Calculated properties

| Formula | Symmetry | Theory | Remark | Formation energy [eV per atom] |
|---|---|---|---|---|
| Pt3S2Se4 | Cm | optB88-vdW | doubtful: it includes the strain energy of another functional's geometry | -0.4 |
| calcium aluminum antimonide Ca2AlSb | Amm2 | DFT (PBEsol) | - | -0.6 |
| Ni-Ag compound NiAg4 | C2/m | DFT (PBE) | doubtful: it includes the strain energy of another functional's geometry | 0.2 |
| LaYO3 (lanthanum yttrium oxide) | P3m1 | MACE-MPA-0 (machine-learned potential) | - | -3.6 |
| niobium tantalum molybdenum sulfide NbTa2MoS8 | P-6m2 | PBE+D3(BJ) | - | -1.1 |
| Ba3FeNb2O9 | C2/m | PBE+U | - | -3.1 |
| Pt-Fe compound PtFe5 | P-3m1 | MACE-MPA-0 (machine-learned potential) | - | 0.1 |
| double perovskite BiCuCs2Cl6 | - | PET-MAD-S 1.6 (machine-learned potential) | - | -1.6 |
| PtLa2GeO6 | R-3 | MACE-MPA-0 (machine-learned potential) | - | -2.3 |
| LuRuB | P-62m | DFT (r2SCAN) | doubtful: it includes the strain energy of another functional's geometry | -0.5 |
| MgCNi3 | Pm-3m | AM05 | doubtful: it includes the strain energy of another functional's geometry | -0.1 |
| ZnSiN2 (zinc silicon nitride) | R3m | PET-MAD-S 1.6 (machine-learned potential) | - | -0.7 |